{"compound": "BaVSn2F8", "space_group": "P-1", "method": "r2SCAN+D3(BJ)-ATM", "maximum local spin moment [Bohr magnetons]": 2.401}
{"compound": "Ti2MnIr2CoAl2", "space_group": "P-4m2", "system": "Re at the Mn position (Re(Mn)), 1 in every 4 substituted", "method": "PET-OMat-S (machine-learned potential)", "energy of substitution [eV]": 0.31}
{"compound": "Zr4I4Br3Cl", "space_group": "P1", "method": "r2SCAN+D3(BJ)-ATM", "harmonic mean of the directional hole effective masses [m_e]": 0.990, "alloy formation enthalpy from the Cm parent compounds ZrICl and ZrIBr [meV/atom]": 1.272}
{"compound": "Hf2Zr2WC5", "space_group": "R3m", "method": "optB88-vdW", "density of electronic states g(E) within roughly 0.4 eV on either side of the Fermi level [states/eV per atom]": 0.228}
{"compound": "ZnGaNO(010) surface", "space_group": "Pmc2_1", "system": "11.2 Å thick film", "method": "HLE17", "EA [eV]": 5.06}
{"compound": "ZrMn2B2", "space_group": "I4/mmm", "system": "(100) surface, 11.8 Å film", "method": "HSE06 hybrid DFT", "net spin moment [μB/atom]": 1.00}
{"compound": "Ag4Al3(100) surface", "space_group": "Immm", "system": "6.1 Å thick film", "method": "HSE06 hybrid DFT", "remark": "doubtful", "density of electronic states g(E) within roughly 0.2 eV on either side of the Fermi level [states/eV per atom]": 0.330}
{"compound": "BeCdSe2", "space_group": "Pna21", "system": "(100) surface, 13.5 Å film", "method": "DFT (PBEsol)", "surface energy γ [J m-2]": 0.39}
{"compound": "Ca3Pd4Bi2", "space_group": "C2/m", "system": "neutral vacancy on the Pd sublattice (V(Pd)) (10-fold site), 36-atom supercell", "method": "r2SCAN+SOC", "density of electronic states g(E) within roughly 0.4 eV on either side of the Fermi level [states/eV per atom]": 0.347}
{"compound": "HfZrAuAg(110) surface", "space_group": "P4mm", "system": "4.9 Å thick film", "method": "PET-OMAD-S (machine-learned potential)", "surface energy γ [J m-2]": 1.53}
{"compound": "Sb2OSSe", "space_group": "C2/m", "method": "GW (G0W0@r2SCAN)", "calculated min. direct gap [eV]": 1.660}
{"compound": "Y5AuTe4", "system": "thin (001)-oriented layer, slab thickness of about 9 Å, indexed in the ordered cell, Y atoms nearest the surface replaced with In", "method": "r2SCAN meta-GGA", "work function [eV]": 4.04}
{"compound": "MgNiO3", "space_group": "Pnma", "method": "SevenNet-0 (machine-learned potential)", "remark": "without LO-TO splitting", "maximum zone-center phonon frequency (no LO-TO splitting) [cm⁻¹]": 464}
{"compound": "Sn2Ge2Se3Te", "space_group": "Pm", "system": "I substituting for Se (site 4 of 6), 1 in 12", "method": "r2SCAN meta-GGA", "remark": "doubtful: it includes the strain energy of another functional's geometry", "energy of substitution [eV]": 0.97}
{"compound": "CaCu2Al", "space_group": "P6_3/mmc", "method": "N12", "remark": "doubtful: it includes the strain energy of another functional's geometry", "formation enthalpy [eV atom⁻¹]": -0.16}
{"compound": "CsRb2LaF6", "space_group": "C2/m", "system": "(010) surface, 7.0 Å film", "method": "r2SCAN meta-GGA", "EA [eV]": 0.77}